DFT results

gaseous FeBr2 (name: iron dibromide) was studied in ωB97M-V without VV10//ωB97X-D3(BJ), where its dipole moment μ equals 0.00 D.
Within scalar-relativistic r2SCAN, an isolated system of one neutral manganese atom and one neutral germanium atom (lowest electronic state found, positive if the Ge end is positive) is found to have a permanent dipole moment (PDM) at R = 2 Å of -2.37 D and a permanent dipole moment (PDM) at R = 2.2 Å of -2.61 D.
an isolated pair of neutral Si and Hg atoms (lowest electronic state found, positive if the Hg end is positive) was studied in scalar-relativistic r2SCAN, where its permanent dipole moment (PDM) at R = 0.25 Å equals -4.16 D, its permanent dipole moment (PDM) at R = 0.3 Å equals -5.57 D, its permanent dipole moment (PDM) at R = 0.35 Å equals -3.09 D, its permanent dipole moment (PDM) at R = 0.4 Å equals -1.94 D, its permanent dipole moment (PDM) at R = 0.45 Å equals -1.03 D and its permanent dipole moment (PDM) at R = 0.5 Å equals -0.08 D.
an isolated pair of neutral Ru and W atoms (lowest electronic state found, positive if the W end is positive) was studied in scalar-relativistic r2SCAN, where its permanent dipole moment (PDM) at R = 0.8 Å equals -0.01 D, its permanent dipole moment (PDM) at R = 0.9 Å equals 0.21 D, its permanent dipole moment (PDM) at R = 1 Å equals 0.25 D, its permanent dipole moment (PDM) at R = 1.1 Å equals 0.17 D, its permanent dipole moment (PDM) at R = 1.2 Å equals -0.09 D and its permanent dipole moment (PDM) at R = 1.3 Å equals -0.19 D.
gaseous WF2(OH)4 was studied in PBE0-D3(BJ), where its molecular dipole moment equals 0.89 D, its E_HOMO equals -9.43 eV, its calculated H-L gap equals 6.56 eV, its zero point energy equals 157.1 kJ mol⁻¹, its standard absolute molar entropy, 298 K equals 409 J/(mol K) and its strongest IR band position (harmonic) equals 3893 cm^-1.
gaseous Si(CH3)(OSiH3)2(OSiCl2(CH2CH2CH3)) was studied in ωB97X-D3(BJ), where its μ equals 2.05 D.
gaseous Ru(EtCp)(CO)2 (name: dicarbonyl(ethylcyclopentadienyl)ruthenium) was studied in ωB97M-V without VV10//ωB97X-D3(BJ), where its dipole moment μ equals 3.08 D.
gaseous GaMe2(iBu) (name: isobutyldimethylgallium) was studied in ωB97M-V without VV10//ωB97X-D3(BJ), where its dipole moment μ equals 0.15 D.